DFT results

With r²SCAN+rVV10, we obtain for a surface Ta atom (bonded to 5 N, and to Xe of the adsorbate; 0.7 Å below the adsorbate-free surface's top heavy atom) beside reacted XeF2 (split into Xe (on Ta) and 2 × F (on Ta)) on structurally distorted (100)-oriented cubic TaN with a bare surface (coverage 0.65 per nm²) (remark: the thin slab distorts; the surface is metastable, as it has a lower form; other products may be lower) a Ta-N bond length (min) of 2.15 Å, a largest bond length d(Ta–N) of 2.32 Å and a r(Ta_surf–Xe_ads) of 3.16 Å.